Computed values

* gaseous Se(OH)(OiPr), name: hydroxo(isopropoxo)selenium: CCSD(T)//ωB97X-D3(BJ) (remark: not checked against measurements; the ion is at best metastable) IE_ad 8.27 eV
* gas-phase reaction [Mg(vinyl)2]2 → 2 Mg(vinyl)2: PBE0-D3(BJ) (remark: not checked against measurements) ΔH_diss at 298 K 143.4 kJ mol⁻¹, ΔrS(298 K, 1 bar) 197 J/(mol K)
* MoO₂(NH)Cl(ad) → MoO₂(NH)(ad) + Cl(ad) on β-Mo₂N(001) (Mo/N-terminated): optB88-vdW//rev-vdW-DF2 (remark: this method puts whole depositions too far uphill; the program warned about an electronic state) reaction energy E_rxn, non-interacting separate adsorbates 0.12 eV
* bcc Mo Σ5 (310)[001] symmetrical tilt grain boundary containing F, interstitial, 1.27 solute atoms per nm²: r²SCAN min. F-Mo interatomic distance, d_min 2.15 Å, QTAIM (Bader) atomic charge of the F solute -0.82 e, expansion normal to the boundary relative to the clean boundary 0.07 Å
* Be-doped wurtzite ZnO with Be on 8.33% of cation sites, (0001) film at -3% biaxial strain, one quasi-random Zn44Be4O48 cell: r2SCAN+rVV10 effective coordination number of zinc 4.0, average first-shell bond length of Zn 1.946 Å, effective coordination number of beryllium 4.0, average first-shell bond length of Be 1.667 Å, effective coordination number of oxygen 3.8, average first-shell bond length of O 1.902 Å
* In₂Ni₃S₂ shandite, r2SCAN structure: r2SCAN + SOC ρλ along the a axis at constant λ 16.9 ×10⁻¹⁶ Ω m², (ρ₀λ)_c, constant mean free path 38.1 ×10⁻¹⁶ Ω m², product of bulk resistivity and electron mean free path ρ0λ (constant λ, conductivity averaged over directions) 20.7 ×10⁻¹⁶ Ω m²
* a free-standing (001) film of 6 cation layers cut from brookite (Pbca) TiO2, indexed on a 9.2 × 5.4 × 5.1 Å cell, with 2 × (O replaced by NH) on each face per 50 Å² cell: r2SCAN+rVV10 (remark: not checked against measurements) cation sublattice layer spacing L1–L2 (L1 at the surface, both faces averaged) 2.429 Å, cation sublattice layer spacing L2–L3 (L1 at the surface, both faces averaged) 2.580 Å, cation sublattice layer spacing L3–L4 (L1 at the surface, both faces averaged) 2.548 Å
* zinc-blende GaAs in F-43m, interstitial Al (Alᵢ): r²SCAN shortest Al–As separation, defect charge +3 2.45 Å